r²SCAN predicts that an ordered alloy formed by replacing 1 out of every 16 W atoms with S in W (space group Im-3m, No. 229) (P4mm W₁₅S cell, zero net charge, [100] tensile loading, transverse and shear stresses relaxed) (remark: the cell distorts with no load, and only one orientation of that was followed) has a distance between the W-W neighbours that the load stretches most (at 0% tensile strain) of 3.184 Å, a distance between the W-W neighbours that the load stretches most (at 1% tensile strain) of 3.218 Å, a distance between the W-W neighbours that the load stretches most (at 2.5% tensile strain) of 3.269 Å, a distance between the W-W neighbours that the load stretches most (at 5% tensile strain) of 3.355 Å, a distance between the W-W neighbours that the load stretches most (at 7.5% tensile strain) of 3.442 Å and a distance between the W-W neighbours that the load stretches most (at 8.8% tensile strain) of 3.495 Å.